1. gaseous WO2: PBE0-D3(BJ) energy of the triplet relative to the broken-symmetry singlet 12.4 kJ/mol